When the orthorhombic RhPd5 (010) surface in Cmmm (11.6 Å slab) is calculated with r²SCAN+D3(BJ)-ATM, the DOS within ~0.2 eV of EF is 1.905 states/eV per atom.

We ran LDA on monoclinic MgCd3ZnS3Se2 in Cm and found that its directional harmonic mean hole mass ⟨1/mh*⟩⁻¹ is 0.276 mₑ.

When tetragonal CuHg2AlS4 in I-4 is calculated with r²SCAN, the V/N is 21.8 Å³/atom.

We ran PBEsol on tetragonal Ti5PdSb2 in I4/mcm and found that its theoretical E_gap is 0.00 eV.